Compound, Functional, Remark, Formation enthalpy [eV per atom], measured
β′-MoO3, RPBE//rev-vdW-DF2, not checked against measurements, -1.8, "MoO3 (orthorhombic MoO3 type, Pnma): formation enthalpy -180.3 kcal/mol (298 K)"